Simulation summary

According to GGA-PBEsol, K2In2S3Te (C2) (-1% biaxial strain in the (010) plane) has an E_strained − E_unstrained of 0.835 meV atom⁻¹ and a mean in-plane stress (negative in compression) of -0.399 GPa.